{"formula": "tetragonal Ca3MgRh4N4", "sg": "I4/mmm, #139", "xc": "DFT (r2SCAN)", "density [g/cm³]": 5.604, "mean distance to the nearest neighbour [Å]": 2.075, "lattice constant a [Å]": 6.942, "lattice constant c [Å]": 7.528, "mean distance from Ca to its 4 nearest neighbours [Å]": 2.488, "mean distance from Mg to its 4 nearest neighbours [Å]": 2.357}